DFT results

crystal  case  method  remark  result
bare Si0.5Ge0.5(100) slab with surface dimers buckled in a p(2 × 2) pattern  F atom (in F3S; bonded to S; F-S 1.60 Å) of reacted SF6 (split into F3S (on Ge), F (on Ge) and 2 × F (on Si)), coverage = 0.82/nm2  PBEsol ΔSCF on r2SCAN+rVV10 geometries  its lab check passed, but had no case like this; one random arrangement of the alloy; other products may be lower; less sure, as electrons probably drifted into a level that the hole pulls down  EB(F 1s) (adsorbate-free surface E_vac = 0, calibrated to one experimental line) 690.91 eV
fluorinated m-HfO2(-111) at a coverage of 18.3 F atoms nm⁻²  surface F atom (bonded to 2 Hf; 0.3 Å below the adsorbate-free surface's top heavy atom; one of 2 alike) beside intact adsorbed AlCl3, coverage = 0.76/nm2  PBEsol ΔSCF on r2SCAN+rVV10 geometries  its lab check passed, but had no case like this; the surface is metastable, as it has a lower form; a bond of the surface opens  EB(F 1s) (adsorbate-free surface E_vac = 0, calibrated to one experimental line) 692.17 eV
AlN(0001), with three F for every four top Al atoms  surface F atom (bonded to Al; 0.1 Å below the adsorbate-free surface's top heavy atom; one of 2 alike) beside intact adsorbed CO, coverage 1.00 per nm²  PBEsol ΔSCF on r2SCAN+rVV10 geometries  its lab check passed, but had no case like this; the slab has an unscreened polarization field; the slab's own field lowers the top's lines by roughly 0.55 eV against the substrate's; a bond of the surface opens  EB(F 1s) (adsorbate-free surface E_vac = 0, calibrated to one experimental line) 690.50 eV
fluorine-passivated Si(100)-2×1 surface with a single F on every dimer atom  F atom (bonded to Si of the surface) of reacted hexafluorobutadiene (split into C4F5 (on Si) and F (on Si)), coverage = 0.85/nm2  HSE06 ΔSCF on r2SCAN+rVV10 geometries  its lab check passed, but had no case like this; other products may be lower  EB(F 1s) (adsorbate-free surface E_vac = 0, calibrated to one experimental line) 692.29 eV
bare Ge(100), with buckled dimers (p(2×2))  F atom (bonded to C; F-C 1.34 Å; one of 2 alike) of intact adsorbed hexafluorobutadiene, coverage 0.78 per nm²  PBEsol ΔSCF on r2SCAN+rVV10 geometries  its lab check passed, but had no case like this  EB(F 1s) (adsorbate-free surface E_vac = 0, calibrated to one experimental line) 691.95 eV
clean h-La2O3(0001) surface  F atom (bonded to 3 La of the surface) of reacted F2 (split into 2 × F (on La)), coverage = 0.83/nm2  r2SCAN ΔSCF on r2SCAN+rVV10 geometries  its lab check passed, but had no case like this; other products may be lower; a little less sure, as it converged slowly  EB(F 1s) (adsorbate-free surface E_vac = 0, calibrated to one experimental line) 688.12 eV
OH/NH-terminated β-Si3N4(0001) with 6.0 OH nm⁻² and 6.0 NH nm⁻²  F atom (bonded to B; accepting an H bond from N; one of 2 alike) of intact adsorbed BF3, coverage = 0.67/nm2  PBEsol ΔSCF on r2SCAN+rVV10 geometries  its lab check passed, but had no case like this; the surface is metastable, as it has a lower form; a bond of the surface opens  EB(F 1s) (adsorbate-free surface E_vac = 0, calibrated to one experimental line) 690.64 eV
bare monoclinic ZrO2(-111)  F atom (bonded to S, and to Zr of the surface) of intact adsorbed SF6, coverage 0.75 per nm²  PBEsol ΔSCF on r2SCAN+rVV10 geometries  its lab check passed, but had no case like this; less sure, as electrons probably drifted into a level that the hole pulls down  EB(F 1s) (adsorbate-free surface E_vac = 0, calibrated to one experimental line) 693.89 eV
bare C54-TiSi2(001)  F atom (bonded to C, and to Ti of the surface) of intact adsorbed octafluorocyclobutane, coverage 0.64 per nm²  PBEsol ΔSCF on r2SCAN+rVV10 geometries  its lab check passed, but had no case like this; the thin slab distorts; the surface is metastable, as it has a lower form; at best metastable, as a reacted form is lower  F 1s binding energy (referenced to the Fermi level, calibrated to one measured line) 688.53 eV
bare β-Ga2O3 (010) surface  F atom (in F4Mo; bonded to Mo, and to Ga of the surface; F-Mo 2.15 Å, F-surface Ga 1.87 Å) of reacted MoF6 (split into F4Mo (on Ga and O) and 2 × F (on Ga)), coverage = 0.73/nm2  HSE06 ΔSCF on r2SCAN+rVV10 geometries  its lab check passed, but had no case like this; the surface is metastable, as it has a lower form; other products may be lower  EB(F 1s) (adsorbate-free surface E_vac = 0, calibrated to one experimental line) 691.40 eV
W(110) (clean surface)  F atom (bonded to N; one of 3 alike) of intact adsorbed NF3, coverage = 0.88/nm2  r2SCAN ΔSCF on r2SCAN+rVV10 geometries  its lab check passed, but had no case like this; at best metastable, as a reacted form is lower  F 1s binding energy (referenced to the Fermi level, calibrated to one measured line) 686.00 eV
hydroxylated wurtzite ZnO(0001), with 5.6 bridging OH per nm²  F atom (bonded to Zn of the surface; accepting an H bond from O) of reacted NF3 (split into NO (with O from the slab, on O) and 3 × F (on Zn)), coverage 0.92 per nm²  PBEsol ΔSCF on r2SCAN+rVV10 geometries  its lab check passed, but had no case like this; the slab has an unscreened polarization field; the slab's own field lowers the top's lines by roughly 0.2 eV against the substrate's; other products may be lower  EB(F 1s) (adsorbate-free surface E_vac = 0, calibrated to one experimental line) 686.98 eV
Al2O3/GaN(0001) interface  added F atom (bonded to 2 Ga at 1.94 to 2.04 Å with an angle of 123°; 1.8 Å into the GaN from the interface at the Ga face (0001) of GaN) at an N vacancy with added 2 F (charge +1; 1.1 Å into the GaN from the interface at the Ga face (0001) of GaN) in a stack  r2SCAN ΔSCF on HSE06 geometries  atoms' shifts narrowly missed their lab check; one small model of the interface; the glass has partly ordered; includes a wider rearrangement of the stack  F 1s line position on the binding-energy scale (GaN VBM at zero, calibrated to one measured line) 684.65 eV
simulation model 2 of a non-crystalline SiO2 layer over non-crystalline InGaZnO4  added F atom (bonded to 1 Si at 1.57 Å; 2.8 Å into the amorphous SiO2 from the interface) at an O vacancy with added 2 F (charge 0; 5.3 Å into the amorphous SiO2 from the interface) in a stack  r2SCAN ΔSCF on HSE06 geometries  atoms' shifts narrowly missed their lab check; one small model of the interface  F 1s photoelectron binding energy Eb (from the a-InGaZnO4 valence-band top, scale anchored to one experimental line) 684.79 eV